Computed values

compound; space group; method; remark; formation energy [eV per atom]; lab value
LuPd5Al4; #123; r2SCAN+SOC; -; -0.9; -
RuCoCu2Al6; #156; r2SCAN; -; -0.4; -
Li3CdSc8Ni4; I4/mmm; PET-OMat-S (machine-learned potential); -; -0.3; -
FeSn2; #70; r2SCAN+rVV10; -; 0.1; -
HgCd2S2Se; I4mm; vdW-DF3-opt2; doubtful: it includes the strain energy of another functional's geometry; -0.4; -
BaBi2Sc2O7; #155; optB88-vdW; doubtful: it includes the strain energy of another functional's geometry; -2.5; -
Sc3Ti5P8; #166; PBEsol; -; -1.3; -
SbSe2; #194; r2SCAN+rVV10; doubtful: it includes the strain energy of another functional's geometry; 0.0; -
Nb2TiVO8; Cmmm; r2SCAN; -; -2.9; -
MgCu4P2; #136; r2SCAN; -; -0.3; -
Rh3PtAl4; #166; PBEsol; -; -1.0; -
Sc4AlC2Pb; #187; LDA; doubtful: it includes the strain energy of another functional's geometry; -0.6; -
Hf4CuAu3Ge8; #121; PBEsol; -; -0.4; -
CaZnGe2O6; #148; HSE06; -; -2.0; -
ScCuO3; #167; SevenNet-0 (machine-learned potential); -; -1.8; -
Ca2MgAg4Ga3; #115; r2SCAN; -; -0.3; -
Ti2Ni; #140; MS-B86bl; -; -0.3; Ti2Ni (Fd-3m): formation enthalpy -20 kcal/mol (298 K)
HfPdCuIn; F-43m; LDA; -; -0.5; -
Ti2Ir7; #69; SevenNet-l3i5 (machine-learned potential); -; -0.3; -
MgHg3S4; P-43m; LDA; -; -0.7; -
BaAg2GeSSe3; #8; PBEsol; -; -0.7; -
PdAuCu3; #15; r2SCAN; -; -0.1; -
BeGeN2; I-42d; PBEsol; -; -0.8; -
V2CuGa; #40; r2SCAN; -; 0.0; -